Calculated properties

| compound | space group | functional | remark | net magnetic moment [μB per atom] |
|---|---|---|---|---|
| Mg$_{3}$N$_{6}$Te$_{2}$ | #12 | r2SCAN+rVV10 | - | 0.0 |
| Mg$_{2}$InN | #194 | DFT (r2SCAN) | - | 0.0 |
| ScCoGe | #189 | DFT (r2SCAN) | the magnetic order is undecided | 0.0 |
| orthorhombic CsTa3MoSi8N16 | Pmm2, #25 | DFT (r2SCAN) | the magnetic order is undecided | 0.0 |
| KCuHfS$_{3}$ | #11 | DFT (r2SCAN) | - | 0.0 |
| SiAsH | #156 | DFT (r2SCAN) | - | 0.0 |
| K7Ti4ON7 | Pmc21 | r2SCANh | - | 0.0 |
| Pb$_{3}$Bi$_{24}$ThTe$_{12}$Se$_{12}$S$_{4}$ | #8 | r2SCAN+rVV10 | - | 0.0 |
| Cu$_{2}$SiS$_{3}$ | #44 | DFT (r2SCAN) | - | 0.0 |
| Y$_{2}$WMoO$_{6}$ | #14 | r2SCAN+U | - | 0.0 |
| NiRh$_{3}$O$_{8}$ | #3 | DFT (r2SCAN) | - | 0.2 |
| Zr$_{2}$ON$_{2}$ | #61 | DFT (r2SCAN) | - | 0.0 |
| LiGdSi$_{2}$N$_{4}$ | #82 | hybrid DFT (HSE06) | the magnetic order is undecided | 0.9 |
| zinc tin phosphide (ZnSnP$_{2}$) | #112 | DFT (r2SCAN) | - | 0.0 |
| ErNiIn | #189 | DFT (r2SCAN) | 4f moments left out | 0.0 |
| CdInPSe | #160 | r2SCAN+rVV10 | - | 0.0 |
| LaPSe$_{4}$ | #11 | HSE06+D3 | - | 0.0 |
| Fe$_{3}$Te$_{4}$ | #148 | DFT (r2SCAN) | the magnetic order is undecided | 1.0 |
| rock-salt AgCl | Fm-3m | r2SCAN+rVV10 | - | 0.0 |
| ScCrO$_{4}$ | #141 | hybrid DFT (HSE06) | - | 0.2 |
| Sb4Se3S3 | Pmc21 | r2SCAN+rVV10 | - | 0.0 |
| BaSrHfGeO$_{6}$ | #216 | DFT (r2SCAN) | - | 0.0 |
| K2MgGe | Cmcm | DFT (r2SCAN) | - | 0.0 |
| Cs2Ge2Si2O9 | P-3 | DFT (r2SCAN) | - | 0.0 |